Simulation summary

Compound	Symmetry	Case	Theory	Remark	Result
Sn2Ge5C	Pm	-	HSE	-	calculated electronic band gap 0.00 eV
Si7Ge4Sn3	Cm	neutral Sn vacancy (next to 3 Si and 1 Sn), 42-atom cell	r²SCAN	-	calculated energy gap between occupied and unoccupied states 0.000 eV
(101)-oriented CaCu4Zn2 surface	I4/mmm	d_slab = 3.9 Å	HSE	-	calculated electronic band gap 0.00 eV
VCr5	Cmmm	-	r²SCAN	doubtful: the reference from which the result counts may be unsound	formation energy 0.17 eV per atom
K2Li2ZrTe4	C2	antimony-for-zirconium substitution, 1 out of 4	DD-RSH-CAM	-	calculated energy gap between occupied and unoccupied states 1.302 eV; net spin magnetization integrated over the cell 1 Bohr magnetons; largest local spin magnetic moment μ_spin 0.143 Bohr magnetons
PbGe3STe3	Cm	-	GGA-PBEsol	-	Te–neighbour distance averaged over the 6 closest atoms 3.041 Å
(10-10)-oriented silver aluminum selenide surface	R-3m	d_slab = 6.4 Å	WC	-	CBM depth below vacuum 4.63 eV
KPbF2Br	Cmcm	-	PET-MAD-S 1.6 (machine-learned potential)	-	volume 22.8 Å3/atom
Ta2Ru3Pd3	Pmmm	platinum-for-palladium substitution (next to 2 Pd, 6 Ru and 4 Ta), 1 out of 12	r²SCAN	-	unit cell dimension a 3.890 Å; cell length b 4.000 Å; unit cell dimension c 7.598 Å; average distance from the dopant site to its 12 nearest neighbors 2.757 Å; atomic volume change ΔΩ/Ω_0 0.085 %
Y3Cu2	Cmmm	-	LDA	doubtful: it includes the strain energy of another functional's geometry	formation energy -0.14 eV per atom
YScO4	Cm	-	HSE	-	photon energy at which the absorption coefficient reaches 10 μm⁻¹ 6.006 eV; reflectance at 589 nm 10.74 %; refractive index at 589 nm 1.975; absorption index k at 589 nm 0.000; refractive index at 193 nm 2.632; absorption index k at 193 nm 0.320
Ti6Ga2N	P4/mmm	mercury-for-gallium substitution, 1 out of 8	HSE	-	substitution energy E_sub 0.50 eV
TaNb4Mn5	P4/mmm	(101) surface, 5.9 Å film	N12	-	near-Fermi-level density of states (DOS, window half-width ≈ 0.2 eV) 0.988 states/eV per atom
LiCN	Pnma	(110) surface, 10.1 Å film	HSE	-	CBM depth below vacuum 1.39 eV
Sn2GeTe4	P-1	neutral Ge vacancy, 35-atom cell, from the pure elements	HSE	doubtful: it includes the strain energy of another functional's geometry	defect formation energy 0.27 eV
Fe4ZnGa	C2/m	-	r2SCAN+SOC	-	magnetization M 1.61 μB per atom
Nb3MoRu	C2/c	-	MS1	-	near-Fermi-level density of states (DOS, window half-width ≈ 0.4 eV) 0.488 states/eV per atom
Ta3W2N5	P-6m2	neutral nitrogen monovacancy (site 1 of 3), 40-atom host supercell, chemical potentials taken from the elemental phases	r2SCAN+SOC	doubtful	defect formation energy 1.63 eV
ordered SrSe0.75Te0.25	Pmmm	-	MACE-MPA-0 (machine-learned potential)	-	Hill-averaged shear modulus G_H 25.40 GPa; Hill Young's modulus E_H 62.30 GPa; highest Gamma-point phonon wavenumber of the calculated cell 152.1 cm-1; ν_VRH 0.227; longitudinal sound speed in the polycrystalline material 3.991 km/s; polycrystalline transverse sound velocity 2.373 km/s
Lu2NbVO8	I-4m2	-	MACE-MPA-0 (machine-learned potential)	-	polycrystalline transverse sound velocity 2.522 km/s; θ_D^el 353.4 K
YBO2Se	Cmc21	-	revTPSS	doubtful: it includes the strain energy of another functional's geometry	formation energy -2.50 eV per atom
(010)-oriented InAl2NAs2 surface	Cm	d_slab = 7.5 Å	LDA	-	IP 5.16 eV
CoNi2Sn4	R-3m	manganese-for-nickel substitution, 1 out of 8	HSE	-	near-Fermi-level density of states (DOS, window half-width ≈ 0.4 eV) 0.325 states/eV per atom; spin polarisation in the vicinity of the Fermi level -10.20 %; largest local spin magnetic moment μ_spin 3.847 Bohr magnetons
ordered Mg1.5Cd0.5SnO4	Imm2	-	HSE	-	calculated largest energy gap near the Fermi level 3.734 eV; calculated energy gap between occupied and unoccupied states 3.734 eV
Co4InS8	F-43m	-	PET-OMat-S (machine-learned potential)	-	volume 18.1 Å3/atom
(11-20)-oriented FeIr2Pd surface	R-3m	d_slab = 4.0 Å	SevenNet-l3i5 (machine-learned potential)	-	specific surface energy 1.58 J m-2
K2FeRuS6	R3m	-	MS2	doubtful: it includes the strain energy of another functional's geometry	formation energy -0.57 eV per atom
Pb7S2Se2Te3	P-1	-	r2SCAN-L	doubtful: it includes the strain energy of another functional's geometry	formation energy -0.59 eV per atom
PtPdS4	P21/c	I substituting for S (next to 2 Pd and 1 S), 6.25% I	LAK	-	net spin magnetization integrated over the cell 1 Bohr magnetons; largest local spin magnetic moment μ_spin 0.380 Bohr magnetons
HfZnGa6	P4/mmm	neutral Zn-on-Hf antisite, 32-atom cell	GGA-PBEsol	-	near-Fermi-level density of states (DOS, window half-width ≈ 0.4 eV) 0.388 states/eV per atom
La2AgAuSi2	C2/m	-	PET-OMAD-S (machine-learned potential)	-	volume 22.4 Å3/atom
SbTeCl	P3m1	sheet, 3 layers	PET-OMAD-S+D3(BJ) (machine-learned potential)	-	cleavage energy 0.54 J m-2